Computed values

1. amorphous SiCN:H dielectric whose H atomic fraction is 39% (represented by Si36N22C28H54), reaction Si-CH3 + CH3OH → Si-OCH3 + CH4 of one molecule with one Si-CH3 bond, at one 1.87 Å bond picked as typical, with the attacked Si bonded to 1 H and 3 C, and the leaving C to 3 H and 1 Si at angles of 105°, 113° and 114° to the bond: transition-state theory on r2SCAN+rVV10 (remark: not checked against measurements; the glass is a bond-switching model; no tunnelling or back reaction) log₁₀ A (pre-exponential factor A in s⁻¹, with zero-point correction, 25 °C) 14.5, decadic logarithm of the rate coefficient in s⁻¹ for a molecule in the site neighbouring the bond at 400 °C -5.6, log10 of the rate in s⁻¹, normalized per bond, at the equilibrium gas loading for 1 bar and 400 °C -9.1, log₁₀ A (pre-exponential factor A in s⁻¹, with zero-point correction, 400 °C) 13.3, decadic logarithm of the rate coefficient in s⁻¹ for a molecule in the site neighbouring the bond at 900 °C 2.1, log10 of the rate in s⁻¹, normalized per bond, at the equilibrium gas loading for 1 bar and 900 °C -3.1